The reaction Si-H* + AlMe2Cl → Si-AlMeCl* + CH4 (ligand exchange on a hydrogen-ended surface) on H/Si(100)-(2×1) with one H at each end of every dimer (in-plane supercell area of 1.18 nm²) was studied in transition-state theory on rev-vdW-DF2//r2SCAN+rVV10 (remark: not checked against measurements), where its lg(r/s⁻¹) per vacant site for reaction from the gas phase at 100 °C and 1 Torr equals -7.0, its lg(r/s⁻¹) per vacant site for reaction from the gas phase at 200 °C and 1 Torr equals -5.5, its lg(r/s⁻¹) per vacant site for reaction from the gas phase at 300 °C and 1 Torr equals -4.4, its lg(r/s⁻¹) per vacant site for reaction from the gas phase at 400 °C and 1 Torr equals -3.7, its log10(kf/s⁻¹) at 100 °C starting from the adsorbed pre-reaction complex equals -2.6 and its log10(kf/s⁻¹) at 200 °C starting from the adsorbed pre-reaction complex equals 0.5.

An O atom (bonded to 3 Zn at 1.90 to 1.94 Å) in amorphous oxide with a metal composition of In:Ga:Zn = 1:1:2 (undefected host, quenched structure no. 2) was studied in LAK on r2SCAN geometries (remark: such values missed their lab check; a learned potential made the glass), where its oxygen-17 quadrupolar coupling C_Q equals 3.70 MHz.

Within r2SCAN+rVV10, RuCp2 adsorbed on W(110), with half a layer of O in threefold hollows (2×1) (coverage 0.88 per nm², intact) (remark: not checked against measurements) is found to have an adsorption energy (negative if bound) of -0.76 eV.

An In atom (bonded to 6 O at 2.12 to 2.31 Å) in amorphous In-Ga mixed oxide with a molar In-to-Ga ratio of 3:1 (undefected host, quenched structure no. 1) was studied in r2SCAN with semicore states (remark: such values missed their lab check, which had only other elements; a learned potential made the glass), where its ¹¹⁵In C_Q equals -120 MHz.

A Zn atom (neighbours O at 1.96, 2.00 and 2.00 Å; H at 1.64 Å; nearest metal Zn at 2.89 Å; 1.64 Å from the defect) at an O vacancy holding two H (charge 0; as two H on metals; the missing O was bonded to 1 Ga and 3 Zn; nearest metals Zn at 1.7 Å, Zn at 1.9 Å, Zn at 1.9 Å, Ga at 2.4 Å and In at 3.5 Å) in amorphous In-Ga-Zn oxide (In:Ga:Zn = 1:2:1) was studied in DFT (r2SCAN) (remark: not checked against measurements; a learned potential made the glass; includes a lasting rearrangement of the glass; with the core hole its sign may differ), where its initial-state ΔBE(Zn 1s) vs. the Zn mean in the defect-free film equals 0.89 eV and its initial-state contribution to the Zn 1s binding energy shift, referenced to the same atom with no defect present equals 1.13 eV.

H atom loss from gaseous InH(OH)₂ to form In(OH)₂ was studied in B2GP-PLYP-D3(BJ)//ωB97X-D3(BJ) (remark: not checked against measurements), where its D_0 equals 2.80 eV.

Within r2SCAN+rVV10, a freestanding (001)-oriented tetragonal Hf₀.₅Zr₀.₅O₂ (P42/nmc) thin film with a thickness of 2 cation layers (indexed on a 3.6 × 3.6 × 5.2 Å cell, Hf and Zr in alternate planes, in-plane lattice relaxed, with areas as cut, bare, held to its symmetry) (remark: not checked against measurements) is found to have a parent-crystal ΔE vs. bulk monoclinic (P21/c) of 94.5 meV per cation.

Within DFT (PBEsol), ZrO₂:Ca (Pca2₁, 3.12% cation-site substitution, 1.56% of O sites vacant for charge balance) ((111) growth plane, 0% biaxial strain, disorder represented by a single quasi-random Zr₃₁CaO₆₃ supercell) (remark: not checked against measurements) is found to have a mean strain-clamped static permittivity, electronic plus ionic of 26.4, a static dielectric constant normal to the film at fixed strain of 26.9, an average ion-clamped dielectric constant ε∞ of 5.44, a long-axis (a) static dielectric constant, strain-clamped of 22.5, a static relative permittivity εr along the b axis at constant strain of 28.2 and an ε33^S (static, polar axis c) of 28.4.

Within r2SCAN ΔSCF, an O atom (neighbours Zn at 2.01 Å (which has 4 O), Zn at 2.03 Å (5 O), In at 2.05 Å (4 O), In at 2.25 Å (4 O); 2.44 Å from the defect) at an O vacancy (charge 0; the missing O was bonded to 4 In; nearest metals In at 1.7 Å, In at 1.8 Å, In at 2.5 Å, Zn at 2.9 Å and In at 2.9 Å) in amorphous In-Zn mixed oxide with a molar In-to-Zn ratio of 1:2 (remark: not checked against measurements; a learned potential made the glass; includes a lasting rearrangement of the glass) is found to have an O 1s chemical shift in binding energy, referenced to the average of all O sites in the defect-free film of 0.15 eV.

interstitial H in amorphous In-Ga-Zn-O with an In:Ga:Zn atomic ratio of 5:1:3 (q = -1, O–H group with O–Zn = 2.17 Å, O–In = 2.21, 2.28 Å, H···O = 1.82 Å to the next O) was studied in DFT (r2SCAN) (remark: a learned potential made the glass; this method's wavenumbers just missed their lab check), where its harmonic vibrational frequency of the O-H stretch equals 3217 1/cm, its O–H bond distance equals 0.994 Å and its q_Bader(H) equals 0.61 e.

A Cl atom (bonded to Mo, and to 2 Mo of the surface; one of 2 alike) of intact adsorbed MoCl5 on Mo(110)-(2×1) with 0.5 ML of O in threefold hollow sites (adsorbate coverage of 0.89 per nm²) was studied in PBEsol ΔSCF on r2SCAN+rVV10 geometries (remark: its lab check passed, but had no case like this; partly dissociated, with a bond stretched by over 18%; at best metastable, as a reacted form is lower), where its Cl 2p3/2 core-level binding energy relative to EF (calibrated against one experimental peak) equals 199.10 eV.

Within HSE06 on r2SCAN geometries, an O atom (bonded to 2 In and 1 Ga; 3.62 Å from the defect) at interstitial H (charge -1; as a hydroxyl; nearest metals In at 2.4 Å, Ga at 2.5 Å, In at 2.5 Å, In at 2.7 Å and Ga at 3.0 Å) in amorphous In-Ga mixed oxide with a molar In-to-Ga ratio of 1:1 (remark: such values missed their lab check; a learned potential made the glass; metals trap two of the electrons, and in HSE06 such forms are almost never as stable as charge +1; includes a lasting rearrangement of the glass) is found to have an oxygen-17 quadrupolar coupling C_Q of 5.03 MHz.

SiGe (space group F-43m) doped with 8.7×10²⁰ cm⁻³ Sn occupying 3.7% of the Ge sublattice (non-SOC calculation, ordered alloy host at its undoped r2SCAN lattice constants, periodic neutral impurity array) was studied in HSE06 on r2SCAN geometries (remark: not checked against measurements), where its shift of the valence band maximum on doping, referenced to the host atomic cores equals 0.037 eV, its unfolded spectral weight of the valence band maximum equals 98 %, its Sn character of the VBM equals 4.3 %, its EC(doped) − EC(undoped) with the host cores aligned equals 0.004 eV, its unfolded spectral weight of the conduction band minimum equals 99 % and its Sn character at the bottom of the conduction band equals 2.2 %.

Within r2SCAN+rVV10 on rev-vdW-DF2 geometries, an ordered monolayer of the thiol C11H22S (R-SH → RS* + ½ H2, R = undec-10-enyl) on clean Ru(0001) (packing density 4.54 molecules/nm², 2 per supercell) (remark: not checked against measurements) is found to have an average reaction energy per adsorbate (uncoated surface and gas as reference, negative = favourable) of -3.20 eV and a work function of the bare surface of 5.16 eV.

Within HSE06 at r2SCAN's lattice, S on O's site in monoclinic HfO2 (space group P21/c) (charge 0, at a 3-fold site of O, C1 symmetry, atom: the defect's S, with 3 Hf and 5 O as neighbours) is found to have a highest single-atom vibrational wavenumber with all other atoms frozen of 520 1/cm.

The reaction O-H* + MoCl5 → O-MoCl4* + HCl at a full inhibitor layer of ethanol (bound by EtOH + OH* → C2H5O* + H2O; 3.4 per nm²) on amorphous SiO₂ surface bearing 4.1 OH groups per nm² (supercell area 1.45 nm², p_gas = 10 Pa) was studied in transition-state theory on optB88-vdW//r2SCAN+rVV10 (remark: not checked against measurements; one patch of a glass that a learned potential made; other bonds change too; the slab has a lower form; with estimated vibrations), where its base-10 logarithm of the per-site net rate in s⁻¹ at 250 °C, assuming no competing reactions equals -10.8, its base-10 logarithm of the per-site net rate in s⁻¹ at 400 °C, assuming no competing reactions equals -8.6 and its base-10 logarithm of the per-site net rate in s⁻¹ at 550 °C, assuming no competing reactions equals -7.1.

Within ωB97X-D3(BJ), gaseous InMe2(OMe)⁻ (doublet, anion of: methoxodimethylindium) is found to have a Hirshfeld α − β electron population of the CH3O fragment of 0.06.

Within RPBE, a single Ru adatom on Au(100) (remark: the same calculation in r2SCAN+rVV10 missed its lab check on barriers; the adatom is metastable, as it's lower once it enters or rearranges the surface) is found to have an Ed (hopping, easiest direction) of 1.145 eV and an activation barrier for atomic exchange between the adatom and the surface layer of 0.162 eV.

the gas-phase dissociation SiCl(NMe2)2 → SiCl(NMe2) + NMe2 was studied in ωB97M-V//ωB97X-D3(BJ) (remark: not checked against measurements), where its D_0 equals 1.79 eV.

ReLu₂C₂ (space group Pnma) (b is the shortest and c the longest lattice vector) was studied in DFT (r2SCAN), where its unit cell dimension a equals 6.440 Å, its unit-cell parameter b equals 4.959 Å and its lattice constant c equals 9.621 Å.

Within r2SCAN+rVV10, the reaction Ru(C5H5)* + H2 → RuH* + CpH on amorphous Si3N4 with 4.3 NH2 and 4.3 NH per nm², carrying the product of N-H* + RuCp2 → N-Ru(C5H5)* + CpH (1.16 nm² cell) (remark: not checked against measurements; from a constrained structure, not a true saddle; its edge-sharing tetrahedra may be unusually reactive; one patch of a glass that a learned potential made; the reference surface relaxed to a lower form; the slab has a lower form; the surface rearranged as it relaxed) is found to have an Ea from the adsorbed state of 0.72 eV and a ΔE‡ relative to the separated reactants of 0.63 eV.

Within LDA on rescaled PBEsol geometries, the (210) surface of Ta (space group Im-3m) (unreconstructed, vicinal to (110)) (remark: not checked against measurements) is found to have a surface energy per unit area of 2.88 J m-2. Measurements on Ta (Im-3m) find a mean surface energy of 2.5 J/m² (at the melting point).

an MFM capacitor at V = 0 (film: Pca21 Hf₀.₅Zr₀.₅O₂ (001), both electrodes: Mo (110)) (8 cation planes thick, ordered alloy, bcc Mo strained to fit the film, abrupt single-domain model, polarization counted from cubic fluorite, with 1/2 O removed and 1/2 N added for each outermost cation at its top interface, polarized away from the top interface, planes counted from the interface that the polarization points away from) was studied in r2SCAN+rVV10 (remark: not checked against measurements), where its cation ⟨q_Bader⟩ in cation layer 7 equals 2.66 e and its cation ⟨q_Bader⟩ in cation layer 8 equals 2.26 e.

1T-cobalt ditelluride (r2SCAN lattice parameters and atomic positions) was studied in LAK + Boltzmann transport with a constant mean free path (remark: not checked against measurements; without dispersion, so weakly bound layers or chains may lie too far apart), where its transverse Lorentz-force magnetoresistance Δρ/ρ (mean over three axes, B × MFP = 100 T nm) equals 0.29 %, its transverse Lorentz-force magnetoresistance Δρ/ρ (mean over three axes, B × MFP = 1000 T nm) equals 14 %, its relative resistivity change from orbital motion in a longitudinal magnetic field, averaged over three axes at Bℓ = 100 T nm equals 0.21 % and its relative resistivity change from orbital motion in a longitudinal magnetic field, averaged over three axes at Bℓ = 1000 T nm equals 11 %.

Within RPBE//r2SCAN+rVV10, the etch step (*Si)SiF3 → *SiF + SiF2(g) (SiF2 leaving; once the site has reacted with 2 F2) on Si₀.₅Ge₀.₅(100)(2×1) with one F per dimer atom (starting site geometry: one Si bound to F (1.56 Å), F (1.59 Å), F (1.60 Å) and Si (2.34 Å), cell area: 1.22 nm²) (remark: r2SCAN+rVV10 missed its lab check on desorption; one random arrangement of the alloy) is found to have a net reaction energy after product desorption of 1.31 eV.

Within DD-RSH-CAM, a Cd-on-Al substitution in Al₇InN₈ (space group Cm) (ordered alloy, Wyckoff position 2a, coordinated by 4 N at an average distance of 1.91 Å) (remark: a lower state may be missing; this method missed its lab check on levels) is found to have a zero-phonon line for electron capture in charge state 0 of 3.78 eV, a Franck-Condon shift dFC for capture of an electron by a center of charge 0 of 0.62 eV, an average vibrational quantum for electron capture by a centre of charge 0 of 74 meV, a lower-bound estimate of the Huang–Rhys parameter S for electron trapping in charge state 0 of 8.4, a classical nonradiative multiphonon (NMP) barrier for electron capture in charge state 0 of 4.04 eV and a luminescence band maximum for radiative capture of an electron by the defect with charge 0 of 3.16 eV.

Within ωB97M-V//ωB97X-D3(BJ), the gas-phase dissociative ionization e⁻ + TaF5(PMe3) → TaF5 + PMe3⁺ + 2 e⁻ (remark: not checked against measurements) is found to have a thermochemical threshold at 0 K of 9.05 eV.

The nearest metal to an H on metal at interstitial H (charge -1) in amorphous In-Ga-Zn oxide (In:Ga:Zn = 3:1:2) was studied in LAK on r2SCAN geometries (remark: such values missed their lab check; a learned potential made the glass; some sites aren't minima in HSE06; some sites include a lasting rearrangement of the glass; most sites probably have a lower form), where its ⁶⁷Zn nuclear quadrupole coupling constant C_Q (mean absolute value, 10 sites with Zn in that position) equals 14.1 MHz, its lowest absolute value of C_Q(⁶⁷Zn) across 10 Zn-occupied sites equals 10.3 MHz, its maximum magnitude of the ⁶⁷Zn quadrupolar coupling constant C_Q over 10 sites where that atom is Zn equals 24.6 MHz, its ⁶⁷Zn C_Q magnitude std. dev. (1σ, 10 Zn sites) equals 4.2 MHz, its size of the quadrupole coupling C_Q of ⁶⁷Zn (mean over the 4 sites where it's bonded to 3 O and 1 H) equals 13.1 MHz and its size of the quadrupole coupling C_Q of ⁶⁷Zn (mean over the 6 sites where it's bonded to 4 O and 1 H) equals 14.8 MHz.

Within DD-RSH-CAM, a Ta-on-Si substitution in GeSi₃ (space group P-4m2) (ordered alloy, Wyckoff 2g, site coordination 2 Si + 2 Ge, d_avg = 2.38 Å) (remark: this method missed its lab check) is found to have a most positive thermodynamically stable charge state of 1 e and a minimum stable charge state of -1 e.

Within LAK on r2SCAN geometries, an O atom (bonded to 2 In and 1 Zn; 2.84 Å from the defect) at an O vacancy (charge +2; the missing O was bonded to 2 In and 2 Zn; nearest metals In at 2.0 Å, Zn at 2.3 Å, Zn at 2.3 Å, In at 3.0 Å and Zn at 3.4 Å) in amorphous oxide with a metal composition of In:Ga:Zn = 3:1:1 (remark: such values missed their lab check; a learned potential made the glass; includes a lasting rearrangement of the glass) is found to have an oxygen-17 quadrupolar coupling C_Q of 3.85 MHz.

Within HSE06 on r2SCAN geometries, a Ga atom (bonded to 5 O; 3.60 Å from the defect) at interstitial H (charge -1; as H on metal; nearest metals In at 1.8 Å, In at 2.1 Å, Zn at 2.2 Å, Zn at 2.8 Å and Ga at 3.0 Å) in amorphous In-Ga-Zn oxide (In:Ga:Zn = 4:1:1) (remark: such values missed their lab check; a learned potential made the glass; the structure isn't a minimum in HSE06; usually not the lowest form at this charge) is found to have a C_Q (e²qQ/h) of ⁷¹Ga of -11.7 MHz.

Within DFT (r2SCAN), a Ga atom (bonded to 4 O; 3.89 Å from the defect) at an O vacancy (charge +2; the missing O was bonded to 2 Ga and 1 Zn; nearest metals Ga at 1.9 Å, Ga at 2.0 Å, Zn at 2.2 Å, Zn at 3.1 Å and Ga at 3.2 Å) in amorphous Ga-Zn mixed oxide with a molar Ga-to-Zn ratio of 1:1 (remark: such values missed their lab check; a learned potential made the glass) is found to have a C_Q (e²qQ/h) of ⁷¹Ga of 12.3 MHz and an asymmetry parameter of the nuclear quadrupole interaction of 0.70.